Simulation summary

## reactant complex of the gas-phase abstraction Ir(MeCp)(chd) + F → Ir(cyclo[C(CH2)CHCHCHCH])(chd) + HF, doublet; chd: 1,3-cyclohexadiene
ωB97X-D3(BJ) results
entropy at 298 K and 1 bar relative to the separated reactants: -122.9 J/(mol K)
Ir-F distance (additional bond between the two reactants): 2.11 Å
Ir-F Mayer bond order (additional bond between the two reactants): 0.56
total Hirshfeld charge on the first reactant's atoms: 0.36 e
net spin population on the first reactant's atoms: 0.88

## intermediate in the gas-phase formation of WO(CH3)Cl3 and Ga(CH3)2Cl from WOCl4 and Ga(CH3)3 via ligand exchange, singlet state, after bond formation but before bond cleavage
ωB97X-D3(BJ) results
entropy at 298 K and 1 bar relative to the separated reactants: -175.9 J/(mol K)
total Hirshfeld charge on the first reactant's atoms: 0.09 e

## reactant complex of the gas-phase reaction Hf(CH3O)(MeCp)2(CH3) + HOSiH2OSiH2OH → Hf(OSiH2OSiH2OH)(CH3O)(MeCp)(CH3) + MeCpH, singlet; path: direct proton transfer from the second OH; second reactant: a molecular model of a pair of neighbouring silanols; surface modeled: silica; MeCpH: 1-methylcyclopentadiene
ωB97X-D3(BJ) results
entropy at 298 K and 1 bar relative to the separated reactants: -214.5 J/(mol K)
total Hirshfeld charge on the first reactant's atoms: 0.19 e

## reactant complex of the gas-phase reaction Hf(CH3O)3Cp + SiH(OSiH3)3 → Hf(Si(OSiH3)3)(CH3O)3 + CpH, singlet; second reactant: a molecular model of a hydride; surface modeled: silica
ωB97X-D3(BJ) results
entropy at 298 K and 1 bar relative to the separated reactants: -241.8 J/(mol K)
Hf-O distance (additional bond between the two reactants): 2.26 Å
Hf-O Mayer bond order (additional bond between the two reactants): 0.32
O-Si distance (additional bond between the two reactants): 1.92 Å
O-Si Mayer bond order (additional bond between the two reactants): 0.55
total Hirshfeld charge on the first reactant's atoms: 0.19 e